{"compound": "Pb₄Cd₂S₃Se₃", "space_group": "C2/m, #12", "system": "(010) surface, thickness t = 12.4 Å", "method": "HSE06", "ionization potential [eV]": 4.93}
{"compound": "Sn2SiGe3", "space_group": "I-4m2", "system": "(100) surface, 8.4 Å film, hydrogen-capped", "method": "r2SCAN+D3(BJ)", "ionization potential [eV]": 4.50}
{"compound": "Mg₂AgInS₄", "space_group": "Cm, #8", "system": "(010) surface, thickness t = 8.1 Å", "method": "HSEsol", "ionization potential [eV]": 6.42}
{"compound": "LuBiO₃", "space_group": "Pnma, #62", "system": "(100) surface, thickness t = 6.1 Å", "method": "HSE06", "ionization potential [eV]": 6.02}
{"compound": "Mg₂Zn₃Te₅", "space_group": "I4̄m2, #119", "system": "(100) surface, thickness t = 4.4 Å", "method": "r2SCAN", "ionization potential [eV]": 5.82}
{"compound": "BaAs₃", "space_group": "P2₁/c, #14", "system": "(100) surface, thickness t = 12.9 Å", "method": "HSE06", "ionization potential [eV]": 3.96}
{"compound": "InGaAsSb", "space_group": "P3m1, #156", "system": "(112̄0) surface, thickness t = 8.6 Å", "method": "HSE06", "ionization potential [eV]": 5.26}
{"compound": "CaP₄", "space_group": "P2₁/c, #14", "system": "(010) surface, thickness t = 7.7 Å", "method": "r2SCAN", "ionization potential [eV]": 4.52}
{"compound": "TlHCl₂", "space_group": "P2₁/m, #11", "system": "nanosheet, 2 monolayers", "method": "HISS+SOC", "ionization potential [eV]": 7.66}
{"compound": "Mg₂CuInS₄", "space_group": "I4̄2m, #121", "system": "(100) surface, thickness t = 11.2 Å", "method": "HSE06", "ionization potential [eV]": 5.76}
{"compound": "MgS₂C₂O₆F₆", "space_group": "R3̄, #148", "system": "nanosheet, 2 monolayers", "method": "vdW-DF-cx", "ionization potential [eV]": 8.14}
{"compound": "CsC₂N₅", "space_group": "C2/c, #15", "system": "(001) surface, thickness t = 9.0 Å", "method": "PBEsol", "ionization potential [eV]": 6.53}
{"compound": "RbCrI3", "space_group": "C2/m", "system": "(100) surface, 20.4 Å film", "method": "HSE12", "ionization potential [eV]": 5.48}
{"compound": "Ca₂SnTe₃", "space_group": "Immm, #71", "system": "(100) surface, thickness t = 8.9 Å", "method": "PBEsol", "ionization potential [eV]": 3.98}
{"compound": "Re₂SSeTe₂", "system": "nanosheet", "method": "HISS", "remark": "doubtful: the cell isn't fully relaxed", "ionization potential [eV]": 5.68}
{"compound": "Y₃Sc₂InN₆", "space_group": "C2/m, #12", "system": "(100) surface, thickness t = 5.0 Å", "method": "HSE06", "ionization potential [eV]": 3.08}
{"compound": "MgCdS2", "space_group": "Pmc21", "system": "(010) surface, 14.1 Å film", "method": "LDA", "ionization potential [eV]": 6.51}
{"compound": "CuIn2AsSe2", "space_group": "I-4m2", "system": "(100) surface, 8.4 Å film", "method": "LDA", "ionization potential [eV]": 4.97}
{"compound": "Ga4NP2As", "space_group": "P3m1", "system": "(11-20) surface, 7.4 Å film", "method": "HLE17", "ionization potential [eV]": 6.42}
{"compound": "GeO", "space_group": "Pca2₁, #29", "system": "nanosheet, 2 monolayers", "method": "rVV10", "ionization potential [eV]": 5.32}
{"compound": "MgCd₂SSe₂", "space_group": "Immm, #71", "system": "(010) surface, thickness t = 11.0 Å", "method": "HSEsol", "ionization potential [eV]": 5.75}
{"compound": "CaZnSbH", "space_group": "R3m, #160", "system": "(112̄0) surface, thickness t = 6.4 Å", "method": "PBEsol", "ionization potential [eV]": 4.30}
{"compound": "LiInS2", "space_group": "Pna21", "system": "(100) surface, 3.4 Å film", "method": "HSE06", "ionization potential [eV]": 6.82}
{"compound": "LiCdPSe₄", "space_group": "I4̄, #82", "system": "(100) surface, thickness t = 15.4 Å", "method": "rVV10", "ionization potential [eV]": 5.85}